{"formula": "B1 CdO", "case": "(110) surface plane, film 5.0 angstroms in thickness", "xc": "PET-OMAD-S (machine-learned potential)", "surface energy γ [J/m^2]": 1.39, "expt.": "CdO (Fm-3m): mean surface energy 0.5 J/m² (rough surface enthalpy from heat of dissolution of powder, heat of solution calorimetry)"}
{"formula": "trigonal ScGe2SbS5", "sg": "P3m1", "case": "2D slab, 1L", "xc": "DFT (LDA)", "remark": "doubtful", "conduction band minimum below the vacuum level [eV]": 5.90}